{"formula": "a free-standing (101) film of 8 cation layers cut from polar orthorhombic (Pca21) HfO2", "case": "polar axis c, with 3 HCl taken up on each face per 36 Å² cell", "xc": "r2SCAN+rVV10", "remark": "not checked against measurements; the bare film is only metastable; it may have no barrier to the lower form; sensitive to the arrangement of H; only metastable", "Δ(E_vac − E_VBM) relative to the bare film (bulk VBM, mean of the two faces) [eV]": 2.07}
{"formula": "polar o-phase (Pca21) ZrO2 (011) film with 8 layers of metal ions and vacuum on both sides", "case": "polar axis along c, 1 O replaced by NH on each surface per 38 Å² cell", "xc": "one-shot HSE06 on r2SCAN+rVV10 orbitals and geometries", "remark": "not checked against measurements; the bare film is only metastable; it may have no barrier to the lower form; sensitive to the arrangement of H; only metastable", "Δ(E_vac − E_VBM) relative to the bare film (bulk VBM, mean of the two faces) [eV]": -0.07}